Calculated properties

Compound & Symmetry & Method & Formation energy from the elements [eV per atom] \\
\hline
CoRuAl2 & P4/mmm & PBEsol & -0.62 \\